{"compound": "BiNi₄Mg", "space_group": "F4̄3m", "method": "r2SCAN", "bare Drude plasma energy [eV]": 3.02, "ħω of the lowest plasmon [eV]": 15.55, "negative of the ratio of the real to the imaginary part of the permittivity at 633 nm": 0.45, "solar absorptance αs (opaque) [%]": 35, "luminous transmittance of a 10 nm thick film [%]": 24, "absorptive part ε2 of the interband dielectric function averaged from 800 to 2500 nm": 60}
{"compound": "SrPdZnGa2", "space_group": "I-4m2", "method": "r2SCAN", "bare Drude plasma energy [eV]": 5.47, "ħω of the lowest plasmon [eV]": 12.25, "negative of the ratio of the real to the imaginary part of the permittivity at 633 nm": 0.51, "solar absorptance αs (opaque) [%]": 34, "luminous transmittance of a 10 nm thick film [%]": 31, "spectral width of the indefinite-permittivity range [eV]": 0.00}
{"compound": "La2Ni4SnGe3", "space_group": "P-4m2", "method": "r2SCAN", "bare Drude plasma energy [eV]": 4.33, "lowest of the three principal unscreened plasma energies [eV]": 3.51, "ħω of the lowest plasmon [eV]": 14.96, "negative of the ratio of the real to the imaginary part of the permittivity at 633 nm": 0.06, "solar absorptance αs (opaque) [%]": 45, "luminous transmittance of a 10 nm thick film [%]": 36}
{"compound": "Mo₅W₂", "space_group": "C2/m", "method": "r2SCAN", "bare Drude plasma energy [eV]": 7.68, "lowest of the three principal unscreened plasma energies [eV]": 7.58, "ħω of the lowest plasmon [eV]": 10.90, "solar absorptance αs (opaque) [%]": 35, "luminous transmittance of a 10 nm thick film [%]": 15, "spectral width of the indefinite-permittivity range [eV]": 0.00}